DFT results

Q: What does HSE06 on r²SCAN geometries give for a Ga atom (bonded to 5 O at 1.86 to 2.09 Å) in low-density amorphous InGaZnO₄ (5.24 g/cm³) (defect-free, quenched sample 3) (remark: such values missed their lab check; a learned potential made the glass)?
A: The quadrupole interaction constant C_Q of the ⁷¹Ga nucleus is -10.6 MHz.